Simulation summary

With PBEsol, we obtain for hcp Mg [No. 194] (-3.6% biaxial strain in the (11-20) plane) (remark: doubtful) an average Fermi velocity of 9.658 10⁵ m/s and an E_strain of 12.33 meV atom⁻¹.